DFT results

| Compound | Symmetry | Case | Theory | Remark | Result |
|---|---|---|---|---|---|
| rhombohedral CsCd₂BO₃Cl₂ | #155 | - | SevenNet-l3i5 (machine-learned potential) | - | volume 28.5 Å³/atom |
| orthorhombic LiSrP | #62 | - | DFT (PBEsol) | - | mean electron effective mass 0.48 m_e |
| rhombohedral GeP | #160 | atomically thin sheet, 3-layer-thick film | PBEsol+D3 | doubtful | ionization energy 4.95 eV |
| Ga2TeSe | P-6m2 | As substituting for Te, 1 in 8 | r2SCAN+D3(BJ) | - | lattice constant a 3.927 Å; lattice constant c 16.01 Å; mean distance from the doped site to its 3 nearest neighbours 2.397 Å; change in volume per atom -2.628 % |
| In6Ga2Te5SeS2 | Cm | - | MACE-MPA-0+D3(BJ) (machine-learned potential) | - | bulk modulus 23 GPa |
| monoclinic LiSb₃O₈ | #14 | Oᵢ⁰, vs. pure elements, 48 atoms/cell | r2SCAN+D3(BJ) | doubtful: the cell isn't fully relaxed | formation energy 2.41 eV |
| trigonal Ca₉Sn₃O₂ | #164 | Ga_Sn (site 2 of 2), 1/6 substitution | HSE12 | doubtful: the k-mesh, or the interpolation on it, may be too coarse | calculated widest gap near the Fermi level 0.373 eV; calculated gap between filled and empty levels 0.000 eV; net spin moment of the cell 0.500 μB; largest spin moment on one atom 0.055 μB |
| CaMgAu2 | P4/mmm | neutral Mg-on-Ca antisite, 32-atom cell | DFT (r2SCAN) | - | mean outward shift of the defect site's first shell of neighbours -0.063 Å; largest shift of a host atom 0.094 Å |
| tetragonal FeAl₃Si₂ | #108 | - | AM05 | - | density of states within about 0.4 eV of the Fermi level 0.245 states/eV per atom |
| tetragonal SrCa₂LaNi | #123 | V_Ca⁰, vs. pure elements, 30 atoms/cell | SOGGA | doubtful: it includes the strain energy of another functional's geometry | formation energy 1.32 eV |
| LaScCu4 | P6/mmm | neutral Sc-on-La antisite, 24-atom cell | HSEsol | - | density of states within about 0.4 eV of the Fermi level 0.586 states/eV per atom |
| monoclinic HfSn₃S₇Se | #8 | Se_S⁰ (site 2 of 7), vs. pure elements, 24 atoms/cell | PET-OMAD-S+D3(BJ) (machine-learned potential) | - | formation energy 0.42 eV |
| trigonal ZrNbMoN₃ | #164 | Hᵢ⁰, vs. pure elements, 48 atoms/cell | DFT (r2SCAN) | - | formation energy 0.38 eV |
| Li2PtF6 | P42/mnm | (100) surface, 9.3 Å film | mTASK | - | electron affinity 7.50 eV |
| monoclinic Cs₂CdI₄ | #11 | V_I⁰ (5-fold site), vs. pure elements, 28 atoms/cell | DFT (PBEsol) | - | formation energy 2.76 eV |
| monoclinic Rb₂NaMnO₄(010) | #11 | t_film = 14.9 Å | DFT (r2SCAN) | - | surface energy 0.42 J/m2 |